DFT results

pair of bare W(110) and, as its reference, amorphous SiO₂ with 4.1 OH/nm², initial uptake of (cyclopentadienyl)trimethoxohafnium after the inhibitor (dimethylamino)trimethylsilane (100 Pa; a layer with a one-molecule gap in each cell wherever it stays), precursor pressure of 10 Pa; transition-state theory on optB88-vdW//r2SCAN+rVV10 (no better than guessing on published processes) (remark: r2SCAN+rVV10 missed its lab check on sticking probabilities; first steps on ideal surfaces, not a film's selectivity; one patch of a glass that a learned potential made; the slab has a lower form; this approach missed its lab check on selectivity; uptake on SiO2 is rough; uptake on W(110) may be too high); log10 uptake rate on W(110) minus log10 uptake rate on SiO₂ at 150 °C: 0.1; log10 uptake rate on W(110) minus log10 uptake rate on SiO₂ at 250 °C: 1.4